DFT results

When a Ga atom (bonded to 4 O at 1.84 to 1.94 Å) in amorphous In-Ga-Zn-O (In:Ga:Zn = 1:3:2) (quenched sample no. 1, free of defects) is calculated with LAK on r2SCAN geometries (remark: such values missed their lab check; a learned potential made the glass), the C_Q (e²qQ/h) of ⁷¹Ga is 16.5 MHz.
We ran rev-vdW-DF2 on hexafluorobutadiene adsorbed on bare Mo(110) (coverage 0.89 per nm², reacted: split into C4F4 (on Mo) and 2 × F (on Mo), 2 C-F bonds opened) (remark: the same calculation in r2SCAN+rVV10 missed its lab check; other products may be lower) and found that its ΔE_ads, reactive, from the gas phase (exothermic < 0) is -7.02 eV.
When the reaction Ru(C6H6)* → Ru(cyclo[CCHCHCHCHCH])* + H* on Ru(0001) is calculated with harmonic transition-state theory on rev-vdW-DF2 (remark: this method missed its lab check on barriers), the log10(k_1/s⁻¹), forward step, T = 200 °C is 1.9, the log10(k_1/s⁻¹), forward step, T = 300 °C is 3.8, the log10(k_1/s⁻¹), forward step, T = 400 °C is 5.1 and the log10 of the reverse rate coefficient in s⁻¹ per surface site at 300 °C, for unit coverages of the reacting species is 1.7.
We ran HSE06-D3//r2SCAN+rVV10 on AlCl3 on the hydroxylated (001) facet of monoclinic-phase HfO2 bearing 7.6 bridging OH nm⁻² (coverage 0.95 per nm², reacted: split into AlCl2 (on Hf and O) and Cl (on Hf), 1 Al-Cl bond opened) (remark: not checked against measurements; counts from the monomer, though the vapour can be largely dimers; other products may be lower) and found that its ΔE_ads, reactive, from the gas phase (exothermic < 0) is -3.52 eV.
We ran transition-state theory on rev-vdW-DF2//r2SCAN+rVV10 on the reaction MoOCl4 → MoOCl3* + Cl* at a full inhibitor layer of aniline (bound by aniline → C6H6N* + ½ H2; 4.5 per nm²) on pristine TiN(100) (supercell area 1.78 nm², p_gas = 10 Pa) (remark: not checked against measurements; an unconfirmed saddle; its electronic state is in doubt; the adsorbed precursor is ionized, so this holds only at about one per cell; the top may be a constrained point on the way into the layer; with estimated vibrations) and found that its decadic logarithm of the rate coefficient in s⁻¹ for reaction out of the adsorbed state at 400 °C is 2.1.
We ran LDA on r2SCAN+rVV10 geometries on a shorted capacitor of wurtzite Al0.75Sc0.25N (0001) between Si-ended CoSi2(111) electrodes (8 cation planes thick, ordered alloy with zigzag chains of the rarer cation, fluorite-type CoSi2 strained to fit the film, abrupt single-domain model) (remark: not checked against measurements; an electrode reconstructed) and found that its out-of-plane electric field in the film (negative when opposite to the polarization) is 2.3 MV/cm.
We ran HSE on Ge on Al's site next to a vacancy of O in α-Al2O3 [R-3c] (charge 0, spin 1/2, about C1 symmetry, nucleus: O with 4 Al at 1.86 to 1.99 Å, 3.82 Å from the atom with the most spin) and found that its ¹⁷O principal hyperfine coupling constant (smallest in magnitude) is -28.3 MHz, its ¹⁷O HFC principal value A_ii (second largest in magnitude) is -28.4 MHz, its ¹⁷O A-tensor eigenvalue of largest magnitude is -39.3 MHz and its core spin-polarisation contribution to A_iso(¹⁷O) is 2.33 MHz.
We ran r²SCAN on aluminum-doped HfO2 in the polar Pca2_1 phase, Al on 12.5% of cation sites with compensating V_O on 3.12% of O sites ((111) film, -2% biaxial strain, Hf28Al4O62 SQS cell, single domain, axis 1 = long axis, axis 3 ∥ P (fluorite reference)) (remark: not checked against measurements; a more distorted form of the stress-free polar phase is lower) and found that its C44 is 77 GPa, its C55 is 40 GPa and its C66 is 95 GPa.